Simulation summary

We ran r²SCAN on HSE06 geometries on the tungsten-hydrogen pair (W_Hf–H_i) in baddeleyite-type hafnia (charge +1, spin 1, about C1 symmetry, nucleus: Hf with 7 O at 2.04 to 2.25 Å, 3.36 Å from the atom with the most spin, the lower in isotropic coupling's size of 2 such) (remark: hardly checked against measurements for such a metal; the isotropic part lacks core polarization) and found that its isotropic hyperfine coupling constant of ¹⁷⁷Hf is 6.64 MHz and its ¹⁷⁷Hf anisotropic hyperfine parameter b (A∥ = a + 2b) is 0.24 MHz.